Simulation summary

Within r²SCAN molecular dynamics, the recoil ejection of Ge from the surface of p(2×2) asymmetric-dimer model of clean Ge(100) (kick 50° from the outward normal at a random open azimuth to the Ge atom, which has 3 Ge-Ge bonds to the surface and is outermost, 1.28 nm² cell at 0 K, one trajectory after a recoil of 11.08 eV) is found to have a Ge height change z(158.71 fs) − z(0) of 3.52 angstrom and a Ge height change z(201.64 fs) − z(0) of 4.02 angstrom.